Cs₃Mo₂O₈H (space group C2/m)
functional: DFT (r2SCAN)
valence-band separation E_v1 − E_v2: 0.00 eV